Computed values

[PET-OMAD-S (machine-learned potential)] B5N3PAs (space group #44), +4.5% biaxial strain in the (100) plane, other dimensions held: energy relative to the unstrained structure = 57.47 meV/atom, mean biaxial stress (tension positive) = 22.63 GPa
[MACE-MPA-0 (machine-learned potential)] ordered In0.5Al0.5Te (space group #166): ΔEf = -0.32 eV per atom